Calculated properties

CrMo$_3$O$_{12}$ (space group Pm) by rVV10 -> density 4.358 g/cc, mean nearest-neighbor separation 1.747 Å, lattice constant a 3.992 Å, cell length b 3.649 Å, c 13.91 Å, cell angle beta (conventional cell) 90.01 °